First-principles data

low-k organosilicate glass (SiCOH) with a 2:3 CH3:Si ratio (Si$_{27}$C$_{18}$O$_{45}$H$_{54}$ supercell), one Cl2 molecule, lowest-energy site in one cell, centered 2.81 Å from the nearest atom of the pristine glass, shortest contact Cl–O 2.67 Å / r²SCAN on r²SCAN+rVV10 geometries (remark: not checked against measurements; the glass is a bond-switching model; for the intact gas, which may also react with the glass) / solution energy E$_{sol}$ (gas-phase reference, negative = bound): -0.14 eV
cubic Al$_{3}$Sc [Pm-3m, no. 221], Ir on the Al site, element-rich limits at μ$_{i}$ = μ$_{i}$(pure element) or where a vacancy formation energy reaches zero, other compounds neglected / optB86b-vdW on r²SCAN geometries (remark: not checked against measurements) / E$_{sol}$(Ir), Al-rich, μ_Ir = E$_{bulk}$(Ir): -1.19 eV / E$_{sol}$(Ir), Sc-rich, μ_Ir = E$_{bulk}$(Ir): -1.83 eV
added Al atom in a-Ta$_{36}$Si$_{14}$N$_{50}$, relaxed from the largest voids, site-averaged / RPBE on r²SCAN geometries (remark: not checked against measurements; a learned potential made the glass; the glass settled further at some sites) / E$_{sol}$ (ref. bulk Al): -0.29 eV
added Cu atom in a-SiCN:H (H content 21 at.%), net charge -1, Fermi energy at midgap, cell average over ground-state sites / DD-PBE0 on r²SCAN geometries (remark: not checked against measurements; the glass is a bond-switching model; the guest binds to a flaw of the glass in some cells; the glass settled further in some cells) / solution energy relative to an isolated Cu atom: -2.21 eV